Computed values

cesium palladium(IV) bromide (Cs₂PdBr₆) in I4/mmm, tetragonal
functional: r2SCAN+rVV10
ΔE_f: -1.13 eV atom⁻¹

AgCd₂ScTe₄ in R3m, rhombohedral
functional: HSE06
calculated direct gap E_g^dir: 1.58 eV

Si₂H₅Cl₂ in P1, triclinic
functional: r2SCAN+D4
cell volume per atom: 16.9 Å³ per atom

Ta₂MoN in P6₃/mmc, hexagonal
functional: PBE
ΔE_f: -0.42 eV atom⁻¹

Sc₂In₃ in P4/m, tetragonal
functional: r2SCAN
remark: the magnetic order is undecided
largest atomic magnetic moment: 0.11 μ_B
net magnetization: 0.03 T
absolute DOS spin polarization at E_F: 14 %
energetic preference for ferromagnetism over the lowest-lying alternative ordering: 1 meV per magnetic atom

LuScO3 in Cmcm
functional: HSE06
calculated band-gap energy: 3.99 eV

PbMgF₆ in R3̄, rhombohedral
functional: HSE06
calculated band-gap energy: 5.45 eV

ScTi4Cl10 in P1
functional: r2SCAN linear response
energy width of the spin-wave dispersion from a linear-response (LR) calculation: 597 meV
T_N^MFA (linear response): 450 K